Relaxed structures from a DFT study of interstitial O near the interface of amorphous Al2O3 on amorphous In3GaZn2O8

They can include metastable forms and reference structures, such as a clean host or a free molecule. Learned potentials proposed many of the starting structures, and made any amorphous part.

A periodic cell (Al52Ga10In30O159Zn20, charge +1, net moment 1 μB), relaxed in r2SCAN:
271
Lattice="11 0 0 0 11 0 0 0 26.1985" pbc="T T T"
O 0.36 10.111 0.224
O 7.543 9.459 0.265
In 8.25 3.519 0.369
In 2.529 3.75 0.612
O 5.548 7.127 0.591
Zn 3.583 0.361 0.798
Zn 6.937 0.218 0.852
Ga 5.72 5.244 1.048
O 9.254 5.187 0.97
In 3.491 7.463 1.119
In 9.41 9.154 1.103
O 5.968 3.191 1.161
O 1.352 7.765 1.194
O 3.841 5.215 1.414
In 0.107 6.064 1.434
Zn 0.032 2.485 1.612
O 9.168 2.265 1.714
O 3.277 9.691 1.75
O 3.28 2.067 1.918
Zn 1.341 9.753 1.977
O 1.033 4.017 2.291
O 9.439 7.514 2.412
O 5.83 0.13 2.455
O 0.844 0.836 2.554
O 8.829 10.571 2.563
O 6.53 5.635 2.74
Zn 8.453 5.759 2.66
In 5.31 2.14 2.805
O 3.966 7.267 3.186
Zn 4.073 5.186 3.404
Ga 10.306 0.151 3.495
Ga 2.311 1.583 3.467
Zn 8.842 2.793 3.518
O 0.559 6.551 3.639
O 0.215 9.488 3.632
In 4.275 9.494 3.583
O 7.149 2.01 3.942
O 9.425 4.563 4.002
Ga 10.175 7.771 4.122
In 7.244 10.733 4.148
O 4.672 3.542 4.219
O 6.143 8.953 4.214
O 3.513 0.405 4.274
In 0.62 4.469 4.334
Zn 2.312 7.152 4.287
In 6.366 6.91 4.535
O 10.042 1.575 4.587
O 2.628 5.318 4.829
O 1.749 2.604 4.899
O 8.505 7.18 5.006
O 2.933 8.744 5.22
Zn 1.164 9.523 5.367
O 8.837 10.226 5.545
In 6.295 2.913 5.623
O 6.806 5.034 5.662
O 10.822 8.15 5.906
Zn 4.263 0.532 6.044
O 6.3 0.534 5.965
In 8.918 5.086 6.027
In 3.148 3.899 6.155
O 0.067 4.87 6.34
O 5.149 6.996 6.28
In 9.131 1.125 6.423
Zn 1.175 1.587 6.515
O 4.503 2.398 6.63
O 8.14 3.034 6.727
In 8.836 8.477 6.811
O 1.269 10.667 6.868
Zn 0.356 6.619 7.067
In 3.857 8.301 7.135
Zn 5.842 5.535 7.301
O 10.627 1.844 7.594
O 9.331 6.516 7.625
O 4.262 10.342 7.623
O 2.097 2.89 7.714
O 1.755 7.807 7.905
O 7.154 8.824 7.989
In 6.367 10.818 7.984
O 4.156 4.748 8.057
Ga 0.925 9.527 8.238
O 8.271 0.648 8.291
In 3.966 2.59 8.706
In 7.726 2.862 8.808
O 10.165 9.274 8.835
O 5.91 1.775 8.929
O 6.825 4.886 8.897
In 0.383 3.113 9.011
Zn 8.619 5.714 9.214
O 4.358 8.077 9.259
O 9.468 3.967 9.635
Zn 2.232 7.571 9.846
In 6.556 8.243 9.906
O 1.772 9.722 9.893
In 3.915 10.145 9.901
In 9.321 0.185 9.966
O 3.229 1.118 9.978
In 4.774 5.262 10.005
O 6.026 10.274 10.215
O 10.838 1.496 10.417
O 1.812 3.833 10.37
O 8.483 7.295 10.399
Ga 10.106 8.211 10.448
Zn 1.48 0.566 10.658
O 0.454 7.003 10.659
O 7.975 1.763 10.791
O 4.598 3.317 10.751
Zn 5.965 1.621 10.909
O 3.172 6.358 11.053
O 6.011 6.508 11.106
O 9.672 9.753 11.479
Ga 2.974 2.879 11.584
In 9.286 3.061 11.651
In 1.372 5.36 11.79
Zn 7.819 6.382 12.07
O 3.748 9.507 12.067
O 2.163 1.385 12.328
In 4.538 7.482 12.276
O 10.972 3.669 12.513
O 8.039 4.537 12.574
O 5.4 1.196 12.683
O 6.341 8.528 12.689
Zn 5.55 10.303 12.81
O 2.805 4.177 12.921
Ga 10.236 10.118 13.223
O 10.192 0.983 13.392
O 8.813 7.37 13.435
O 0.395 8.657 13.354
Ga 0.993 1.513 13.68
O 0.512 5.876 13.708
In 2.412 9.261 13.666
Al 10.498 7.258 13.945
O 3.476 7.401 14.001
Ga 5.96 2.012 14.197
O 5.747 3.863 14.199
Al 10.982 4.245 14.158
Al 7.602 4.191 14.255
Zn 3.968 4.577 14.282
O 7.793 2.378 14.431
In 7.321 8.512 14.538
O 1.374 10.895 14.557
O 6.377 10.395 14.686
O 0.924 2.912 14.845
O 9.328 9.911 14.853
O 9.469 4.47 15.039
In 9.139 1.085 15.357
O 7.298 5.623 15.389
O 10.084 7.263 15.697
O 3.009 9.25 15.719
Al 3.75 7.594 15.826
O 5.297 1.532 15.915
O 4.052 5.701 15.939
O 5.655 7.619 15.94
Al 8.966 5.9 16.012
O 1.928 6.667 16.096
Al 9.77 8.94 16.324
Al 1.819 10.444 16.286
Al 6.145 10.998 16.302
O 3.034 3.408 16.361
Al 5.796 5.796 16.419
Al 1.244 2.584 16.618
O 8.081 8.473 16.649
O 7.806 0.365 16.85
O 10.403 2.025 16.774
Al 2.442 5.018 16.772
O 2.057 1.06 16.891
Al 4.579 2.782 16.983
O 1.098 7.192 17.008
O 0.233 9.758 16.974
O 0.665 4.273 17.111
O 5.751 4.121 17.25
O 5.465 9.788 17.394
Al 9.809 3.551 17.482
Al 6.543 8.241 17.489
O 8.918 5.124 17.584
O 3.793 7.691 17.849
O 8.065 2.843 17.871
O 6.638 6.362 17.982
Al 7.275 4.41 18.155
O 2.579 10.184 18.219
Al 7.9 1.189 18.411
Al 4.077 9.336 18.379
O 4.216 1.936 18.465
O 2.558 5.274 18.499
Al 2.539 1.058 18.74
Al 0.824 9.59 18.716
O 1.433 2.53 18.797
Al 2.698 6.934 19.022
Al 1.108 4.347 19.148
O 6.46 0.55 19.213
O 6.813 8.518 19.249
O 10.217 3.475 19.265
O 1.356 8.015 19.337
O 10.149 9.062 19.32
O 9.327 0.855 19.407
O 0.049 5.739 19.541
O 0.798 0.184 19.588
Al 10.89 1.814 19.571
Al 7.207 6.798 19.715
O 7.509 4.7 19.906
Al 5.051 1.485 19.999
Al 9.431 5.03 20.037
Al 10.655 7.426 20.002
O 8.912 6.794 20.08
O 4.517 9.312 20.161
Al 6.365 9.947 20.331
Al 9.466 10.325 20.311
O 3.339 0.822 20.427
O 3.458 6.738 20.587
O 1.854 4.271 20.919
O 5.935 6.363 20.884
O 5.891 2.792 20.974
O 7.957 10.182 21.109
O 0.432 1.892 21.301
Al 6.11 4.606 21.329
Al 4.831 7.726 21.346
O 5.539 0.313 21.428
Al 0.938 0.18 21.512
Al 3.767 10.414 21.539
O 2.04 9.807 21.592
O 9.788 4.655 21.736
Al 2.946 5.464 21.673
O 0.101 7.415 21.72
O 10.394 10.398 21.784
O 6.177 8.749 21.984
Al 1.376 3.071 22.124
O 4.364 4.539 22.219
Al 6.459 1.629 22.308
Al 1.679 8.149 22.436
Al 0.126 5.744 22.611
O 3.623 8.309 22.593
O 8.139 2.178 22.665
Al 7.554 9.528 22.701
O 7.161 4.789 22.834
O 1.911 6.307 22.816
Al 8.724 3.905 22.925
O 2.771 2.374 23.001
O 0.676 4.048 23.351
O 3.954 10.886 23.351
O 0.992 0.419 23.47
Al 4.136 3.364 23.524
O 8.981 8.867 23.522
Al 10.444 9.989 23.486
O 7.025 0.043 23.615
O 5.575 2.341 23.702
Al 2.63 0.85 23.917
O 0.742 8.805 23.906
O 10.023 5.881 24
O 5.015 6.445 24.006
Al 6.543 5.734 24.229
Al 4.133 7.896 24.223
Al 8.457 1.396 24.274
Al 5.391 10.777 24.395
Al 9.278 7.357 24.499
O 9.804 0.306 24.607
O 9.277 3.351 24.562
O 5.386 9.068 24.826
O 7.563 7.07 24.855
Al 10.967 4.02 24.95
O 3.994 3.381 25.299
Al 0.49 0.683 25.393
O 2.812 8.044 25.364
O 2.311 0.71 25.6
Al 5.659 2.567 25.616
O 6.554 4.577 25.567
O 7.426 1.76 25.678
Al 1.018 8.435 25.668
O 0.39 2.43 25.849
Al 6.549 8.179 25.834
O 5.159 0.746 25.863
O 10.257 7.816 25.879
O 1.022 5.018 25.984

A periodic cell (Al52Ga10In30O159Zn20, charge +1, net moment 1 μB), relaxed in r2SCAN:
271
Lattice="11 0 0 0 11 0 0 0 26.1985" pbc="T T T"
O 0.318 10.062 0.223
O 7.53 9.472 0.261
In 8.227 3.522 0.404
O 5.534 7.155 0.626
In 2.542 3.759 0.654
Zn 6.931 0.236 0.836
Zn 3.573 0.35 0.789
O 9.213 5.191 1.013
Ga 5.72 5.269 1.057
In 3.465 7.464 1.118
In 9.391 9.117 1.091
O 5.959 3.195 1.168
O 1.315 7.732 1.175
O 3.842 5.227 1.429
In 0.081 6.032 1.43
Zn 0.04 2.438 1.637
O 9.172 2.253 1.718
O 3.262 9.683 1.751
O 3.28 2.052 1.921
Zn 1.327 9.72 1.971
O 1.024 3.999 2.288
O 9.446 7.503 2.42
O 5.843 0.128 2.451
O 0.854 0.802 2.569
O 8.847 10.54 2.574
Zn 8.445 5.754 2.711
In 5.314 2.134 2.815
O 6.514 5.643 2.766
O 3.948 7.279 3.181
Zn 4.123 5.212 3.424
Ga 10.312 0.115 3.522
Ga 2.323 1.556 3.475
Zn 8.864 2.778 3.527
O 0.57 6.535 3.641
O 0.238 9.462 3.646
In 4.286 9.482 3.575
O 7.161 2.007 3.943
O 9.441 4.548 4.024
Ga 10.196 7.761 4.13
In 7.266 10.729 4.149
O 4.696 3.548 4.229
O 6.154 8.955 4.222
O 3.552 0.403 4.276
In 0.643 4.461 4.343
Zn 2.316 7.149 4.301
O 10.055 1.558 4.592
In 6.404 6.921 4.57
O 2.65 5.316 4.833
O 1.774 2.596 4.897
O 8.535 7.176 5.021
O 2.96 8.741 5.232
Zn 1.19 9.513 5.382
In 6.331 2.914 5.633
O 8.871 10.218 5.551
O 6.841 5.032 5.678
O 10.853 8.136 5.917
Zn 4.312 0.525 6.044
O 6.351 0.533 5.982
In 8.952 5.072 6.054
In 3.184 3.893 6.15
O 5.175 6.988 6.297
In 9.158 1.114 6.442
O 0.101 4.863 6.352
Zn 1.214 1.587 6.525
O 4.538 2.392 6.63
O 8.167 3.028 6.752
In 8.884 8.476 6.842
O 1.284 10.667 6.875
Zn 0.391 6.61 7.084
In 3.89 8.304 7.144
Zn 5.885 5.532 7.321
O 10.657 1.88 7.573
O 9.364 6.503 7.642
O 4.303 10.349 7.629
O 2.137 2.897 7.721
O 1.794 7.805 7.902
O 7.183 8.817 7.993
In 6.418 10.824 8.004
O 4.201 4.744 8.07
Ga 0.947 9.518 8.242
O 8.326 0.645 8.328
In 4.013 2.597 8.704
In 7.786 2.871 8.845
O 10.194 9.259 8.84
O 5.956 1.788 8.943
O 6.874 4.895 8.92
In 0.407 3.121 9.006
Zn 8.677 5.722 9.254
O 4.386 8.083 9.272
O 9.524 3.979 9.691
Zn 2.285 7.555 9.838
In 6.604 8.247 9.922
O 1.813 9.728 9.882
In 3.954 10.172 9.883
In 9.323 0.183 10.041
O 3.246 1.148 9.991
In 4.833 5.262 10.019
O 6.073 10.277 10.208
O 10.859 1.507 10.422
O 1.79 3.818 10.409
O 8.533 7.311 10.427
Ga 10.168 8.22 10.477
Zn 1.489 0.545 10.646
O 0.507 6.988 10.626
O 8.011 1.797 10.821
O 4.614 3.326 10.761
Zn 6.005 1.685 10.93
O 3.22 6.338 11.059
O 6.053 6.518 11.13
O 9.78 9.761 11.513
Ga 2.987 2.821 11.565
In 9.375 3.041 11.723
In 1.415 5.356 11.803
O 3.79 9.547 12.014
Zn 7.866 6.375 12.088
O 2.153 1.339 12.335
In 4.556 7.52 12.256
O 8.126 4.534 12.578
O 5.398 1.228 12.678
O 0.059 3.491 12.737
O 6.351 8.562 12.688
Zn 5.581 10.34 12.789
O 2.795 4.113 12.926
O 10.068 0.999 13.339
O 0.431 8.614 13.332
Ga 10.368 10.15 13.296
Ga 0.835 1.688 13.526
O 8.818 7.373 13.47
O 0.473 5.869 13.611
In 2.41 9.375 13.56
O 3.395 7.476 13.927
Al 10.508 7.258 13.957
O 5.817 3.876 14.13
Ga 5.981 2.024 14.2
Zn 4.061 4.558 14.153
Al 7.673 4.191 14.26
Al 0.109 4.291 14.382
O 1.184 10.893 14.445
O 7.798 2.379 14.476
In 7.363 8.567 14.525
O 6.401 10.451 14.665
O 9.36 9.889 14.874
O 0.898 2.791 14.955
O 9.456 4.445 15.074
In 9.128 1.046 15.354
O 7.317 5.646 15.369
O 3.134 9.446 15.583
O 4.121 5.733 15.742
O 10.145 7.239 15.731
Al 3.77 7.716 15.689
O 5.259 1.574 15.907
O 5.658 7.676 15.891
Al 8.977 5.899 16.029
O 0.832 5.096 16.053
Al 1.792 10.462 16.148
Al 6.102 0.03 16.28
Al 9.795 8.9 16.335
O 2.975 3.494 16.448
Al 5.811 5.843 16.353
Al 2.605 5.254 16.649
O 2.244 7.104 16.576
O 8.097 8.45 16.649
Al 1.288 2.54 16.672
O 7.762 0.358 16.848
O 2.088 1.012 16.869
O 10.33 1.933 16.86
O 0.31 9.672 16.911
Al 4.521 2.815 16.989
O 0.436 4.171 17.13
O 5.683 4.175 17.221
O 5.462 9.807 17.378
Al 9.615 3.445 17.478
Al 6.538 8.265 17.472
O 8.848 5.087 17.593
O 7.925 2.826 17.902
O 3.926 7.672 17.931
O 6.611 6.389 17.952
Al 7.182 4.437 18.155
O 2.603 10.159 18.251
Al 7.844 1.155 18.413
O 2.484 5.254 18.425
Al 4.106 9.354 18.398
O 4.197 1.94 18.47
Al 2.53 1.022 18.727
O 1.402 2.541 18.708
Al 0.843 9.58 18.659
Al 2.66 6.922 18.938
O 6.414 0.536 19.225
O 10.162 3.443 19.223
Al 1.109 4.343 19.175
O 1.293 7.964 19.192
O 6.785 8.536 19.244
O 10.135 9.075 19.254
O 9.284 0.835 19.398
O 0.795 0.191 19.519
Al 10.848 1.793 19.508
O 0.015 5.717 19.478
Al 7.171 6.81 19.698
O 7.449 4.733 19.896
Al 10.634 7.419 19.923
Al 5.03 1.51 20.013
Al 9.39 5.021 19.967
O 8.89 6.797 20.016
O 4.506 9.336 20.181
Al 6.341 9.961 20.343
Al 9.435 10.299 20.281
O 3.3 0.853 20.438
O 3.381 6.752 20.548
O 1.833 4.26 20.906
O 5.886 6.386 20.869
O 5.869 2.819 20.982
O 7.938 10.175 21.108
O 0.436 1.885 21.235
Al 6.088 4.631 21.337
Al 4.779 7.745 21.319
O 5.518 0.349 21.438
Al 0.937 0.174 21.455
O 2.035 9.794 21.549
Al 3.752 10.449 21.527
O 0.089 7.422 21.643
O 9.781 4.637 21.652
Al 2.905 5.481 21.659
O 10.394 10.387 21.732
O 6.132 8.763 21.995
Al 1.333 3.062 22.112
O 4.325 4.565 22.222
Al 6.46 1.669 22.328
Al 1.648 8.139 22.403
Al 0.052 5.75 22.549
O 3.577 8.257 22.595
O 8.124 2.267 22.702
Al 7.511 9.553 22.703
O 7.136 4.842 22.841
O 1.833 6.282 22.803
O 2.729 2.4 23.024
Al 8.759 4.055 22.982
O 0.59 4.027 23.335
O 3.927 10.886 23.333
O 0.974 0.415 23.426
Al 10.42 9.998 23.44
Al 4.103 3.393 23.536
O 8.949 8.893 23.5
O 6.99 0.07 23.6
O 5.543 2.373 23.709
O 9.791 5.876 23.814
Al 2.603 0.847 23.9
O 0.707 8.798 23.875
O 4.954 6.422 24.079
Al 6.505 5.755 24.246
Al 4.097 7.893 24.227
Al 8.489 1.477 24.281
Al 5.366 10.79 24.381
Al 9.207 7.371 24.451
O 9.795 0.313 24.581
O 9.29 3.344 24.608
O 5.341 9.082 24.832
O 7.505 7.109 24.854
Al 0.017 3.855 24.974
O 3.969 3.386 25.316
Al 0.48 0.608 25.388
O 2.772 8.034 25.36
O 2.295 0.616 25.576
Al 5.643 2.575 25.616
O 6.55 4.598 25.585
Al 0.979 8.4 25.641
O 7.417 1.774 25.678
O 10.226 7.76 25.829
Al 6.508 8.207 25.846
O 5.142 0.756 25.855
O 0.408 2.334 25.872
O 0.98 4.954 25.972

A periodic cell (Al52Ga10In30O159Zn20, charge +1, net moment 1 μB), relaxed in r2SCAN:
271
Lattice="11 0 0 0 11 0 0 0 26.1985" pbc="T T T"
O 0.373 10.096 0.219
In 8.281 3.497 0.344
O 7.55 9.434 0.272
In 2.543 3.755 0.608
O 5.566 7.096 0.579
Zn 3.571 0.375 0.802
Zn 6.934 0.192 0.866
O 9.265 5.179 0.969
Ga 5.738 5.217 1.053
In 3.514 7.455 1.119
In 9.419 9.143 1.121
O 5.974 3.173 1.168
O 1.373 7.751 1.197
O 3.858 5.21 1.42
In 0.122 6.054 1.439
Zn 0.047 2.505 1.596
O 9.184 2.27 1.722
O 3.291 9.695 1.744
O 3.293 2.083 1.916
Zn 1.355 9.742 1.973
O 1.041 4.036 2.294
O 9.449 7.507 2.433
O 5.847 0.129 2.475
O 0.864 0.852 2.545
O 8.844 10.573 2.567
O 6.545 5.633 2.747
Zn 8.468 5.747 2.657
In 5.319 2.14 2.826
O 4 7.281 3.18
Zn 4.112 5.206 3.408
Ga 10.328 0.171 3.479
Ga 2.324 1.602 3.465
Zn 8.862 2.811 3.522
O 0.231 9.502 3.626
In 4.313 9.521 3.566
O 0.587 6.573 3.651
O 7.169 2.025 3.949
O 9.449 4.579 4.014
Ga 10.193 7.782 4.138
O 4.699 3.561 4.232
O 6.172 8.97 4.22
In 7.275 10.749 4.168
O 3.56 0.448 4.259
In 0.648 4.495 4.343
Zn 2.345 7.179 4.283
In 6.407 6.93 4.538
O 10.058 1.582 4.585
O 2.662 5.348 4.834
O 1.776 2.632 4.896
O 8.532 7.205 5.039
O 2.979 8.779 5.2
Zn 1.199 9.538 5.356
In 6.332 2.935 5.639
O 8.851 10.243 5.578
O 6.835 5.054 5.668
O 10.851 8.182 5.913
Zn 4.295 0.567 6.037
O 6.336 0.565 5.98
In 8.95 5.115 6.041
In 3.192 3.925 6.15
O 5.219 7.046 6.304
In 9.163 1.148 6.432
O 0.099 4.902 6.351
Zn 1.221 1.62 6.516
O 4.534 2.424 6.642
O 8.18 3.065 6.744
O 1.323 10.704 6.84
In 8.87 8.51 6.857
Zn 0.399 6.656 7.071
In 3.916 8.352 7.125
Zn 5.894 5.569 7.312
O 10.669 1.864 7.589
O 9.371 6.543 7.64
O 4.304 10.387 7.617
O 2.129 2.941 7.717
O 1.826 7.868 7.854
In 6.408 10.87 8.003
O 4.211 4.785 8.071
O 7.219 8.884 8.089
Ga 0.97 9.575 8.219
O 8.314 0.695 8.313
In 3.995 2.64 8.72
In 7.783 2.897 8.837
O 10.21 9.319 8.813
O 5.946 1.847 8.935
O 6.889 4.92 8.91
In 0.403 3.144 8.998
Zn 8.681 5.761 9.241
O 4.403 8.16 9.295
O 9.522 4.007 9.689
Zn 2.359 7.619 9.774
O 1.804 9.783 9.875
In 3.938 10.213 9.874
In 9.36 0.208 9.99
O 3.247 1.172 9.981
In 4.888 5.272 10.011
In 6.665 8.365 10.046
O 6.036 10.396 10.227
O 10.871 1.535 10.423
O 1.794 3.858 10.39
O 8.586 7.34 10.443
Ga 10.209 8.274 10.447
O 0.565 7.062 10.502
Zn 1.515 0.604 10.685
O 8.011 1.788 10.802
O 4.598 3.361 10.788
Zn 6.003 1.629 10.914
O 3.259 6.383 11.017
O 6.101 6.53 11.118
O 9.81 9.804 11.497
Ga 2.973 2.931 11.621
In 9.36 3.032 11.698
In 1.418 5.459 11.678
Zn 7.902 6.325 12.042
O 3.734 9.547 12.067
In 4.595 7.56 12.192
O 2.186 1.422 12.367
O 6.374 8.669 12.544
O 8.088 4.499 12.576
O 5.385 1.279 12.699
O 0.064 3.392 12.685
Zn 5.515 10.392 12.817
O 2.74 4.271 12.934
O 0.168 5.85 13.285
O 0.381 8.586 13.298
Ga 10.375 10.173 13.3
O 10.059 1.016 13.391
Ga 0.834 1.723 13.545
O 8.714 7.367 13.47
In 2.37 9.216 13.59
Al 10.413 7.255 13.916
O 3.599 7.345 13.963
Zn 4.004 4.841 14.143
Ga 5.889 2.126 14.212
O 5.722 3.98 14.186
Al 0.092 4.322 14.213
Al 7.648 4.209 14.268
O 1.18 10.854 14.409
O 7.72 2.416 14.503
In 7.301 8.53 14.486
O 6.308 10.34 14.682
O 0.94 2.913 14.942
O 9.338 9.873 14.854
O 9.511 4.482 15.03
In 9.073 1.069 15.348
O 7.31 5.576 15.443
O 1.671 6.891 15.432
O 1.446 5.575 15.46
O 2.943 9.232 15.633
O 10.102 7.199 15.705
Al 3.785 7.609 15.803
O 5.273 1.51 15.9
O 5.656 7.575 15.911
O 3.98 5.714 16
Al 8.979 5.847 16.052
Al 1.695 10.408 16.129
Al 9.749 8.872 16.305
Al 6.103 10.968 16.285
Al 5.775 5.744 16.421
O 3.014 3.265 16.479
O 8.072 8.424 16.633
Al 1.194 2.484 16.674
O 7.757 0.315 16.841
O 10.341 1.925 16.799
Al 2.506 4.874 16.761
O 1.98 0.932 16.885
O 0.259 9.604 16.93
Al 4.569 2.695 17.031
O 0.568 4.126 17.261
O 5.706 4.072 17.266
O 5.441 9.735 17.37
Al 9.78 3.458 17.537
Al 6.546 8.201 17.471
O 8.891 5.044 17.614
O 3.734 7.679 17.781
O 8.016 2.769 17.899
O 6.601 6.322 17.98
Al 7.246 4.343 18.161
O 2.58 10.117 18.298
Al 7.873 1.109 18.419
O 2.483 5.264 18.445
Al 4.079 9.298 18.391
O 4.202 1.803 18.483
Al 0.821 9.523 18.685
Al 2.508 0.947 18.76
O 1.414 2.423 18.824
Al 2.69 6.895 18.981
Al 1.058 4.27 19.127
O 1.272 7.876 19.137
O 6.442 0.468 19.236
O 6.803 8.473 19.236
O 10.155 3.374 19.332
O 10.135 9.005 19.306
O 9.3 0.776 19.413
O 0 5.65 19.547
O 0.762 0.102 19.594
Al 10.861 1.735 19.599
Al 7.181 6.75 19.703
O 7.469 4.642 19.912
Al 5.023 1.395 20.028
Al 10.628 7.352 19.955
Al 9.391 4.96 20.052
O 8.883 6.735 20.068
O 4.524 9.245 20.168
Al 6.369 9.884 20.346
Al 9.466 10.254 20.318
O 3.307 0.746 20.478
O 3.428 6.711 20.555
O 1.853 4.213 20.887
O 5.905 6.308 20.868
O 5.864 2.728 20.974
O 7.959 10.116 21.125
O 0.432 1.822 21.318
Al 6.088 4.552 21.321
Al 4.826 7.674 21.342
Al 0.944 0.11 21.504
O 5.531 0.243 21.456
Al 2.931 5.417 21.64
O 2.019 9.713 21.568
Al 3.75 10.32 21.568
O 0.113 7.361 21.669
O 9.745 4.629 21.762
O 10.393 10.341 21.791
O 6.186 8.677 21.987
Al 1.378 3.021 22.108
O 4.348 4.496 22.202
Al 6.437 1.584 22.306
Al 1.664 8.089 22.431
Al 0.123 5.703 22.589
O 3.632 8.279 22.585
O 8.121 2.111 22.68
Al 7.557 9.46 22.713
O 7.135 4.732 22.827
O 1.916 6.264 22.794
Al 8.69 3.833 22.923
O 2.768 2.336 23.004
O 0.681 4.015 23.323
O 3.937 10.831 23.373
O 0.999 0.346 23.474
Al 4.131 3.331 23.523
O 8.992 8.825 23.538
Al 10.458 9.95 23.495
O 7.028 10.982 23.638
O 5.563 2.292 23.704
Al 2.624 0.819 23.923
O 0.735 8.737 23.904
O 10.105 5.878 24.03
O 5.021 6.41 23.99
Al 6.545 5.697 24.224
Al 4.144 7.862 24.218
Al 8.402 1.278 24.269
Al 5.381 10.741 24.41
Al 9.304 7.324 24.52
O 9.802 0.269 24.608
O 9.268 3.383 24.559
O 7.58 7.027 24.849
O 5.402 9.029 24.823
Al 10.961 4.05 24.923
O 4.004 3.368 25.296
Al 0.479 0.678 25.398
O 2.826 8.024 25.36
O 2.3 0.729 25.607
Al 5.665 2.549 25.623
O 6.56 4.54 25.564
O 7.43 1.727 25.684
Al 1.029 8.409 25.671
O 0.362 2.43 25.831
Al 6.571 8.146 25.83
O 5.159 0.721 25.872
O 10.263 7.799 25.908
O 1.04 5.009 25.979
